r2SCAN (VASP) gives interstitial He at the intrinsic stacking fault on (111) in SiC (F-43m) (charge state 0, relative to its most stable bulk site) (remark: not checked against measurements) a site energy (1.2 Å from the fault's middle towards the cation face, beside 3 Si and 3 C) of -0.566 eV, a site energy (1.4 Å from the fault's middle towards the anion face, beside 3 Si and 3 C) of -0.577 eV, a site energy (4.1 Å from the fault's middle towards the anion face, beside 4 Si) of 0.006 eV, a site energy (11.0 Å from the fault's middle towards the anion face, beside 4 C) of 0.525 eV, a site energy (11.6 Å from the fault's middle towards the anion face, beside 4 Si) of 0.000 eV and a site energy (13.5 Å from the fault's middle towards the anion face, beside 4 C) of 0.524 eV.
PBEsol on rescaled r2SCAN geometries (VASP) predicts that interstitial H at the intrinsic stacking fault on (111) in Ge (Fd-3m) (charge state +1, relative to its most stable bulk site) (remark: not checked against measurements) has a site energy (1.6 Å from the fault's middle, beside 2 Ge) of -0.067 eV.
r2SCAN (VASP) predicts that Bi on As's site at the antiphase boundary on (110) in GaAs (F-43m) (after in-plane rigid-body translation from the ideal structure, charge state 0, relative to the same site in the bulk) (remark: not checked against measurements; the reference site may not be converged) has a site energy (1.1 Å from the fault's middle, beside 1 As and 3 Ga) of -0.289 eV, a site energy (3.0 Å from the fault's middle, beside 4 Ga) of 0.049 eV, a site energy (5.0 Å from the fault's middle, beside 4 Ga) of -0.017 eV and a site energy (7.0 Å from the fault's middle, beside 4 Ga) of 0.050 eV.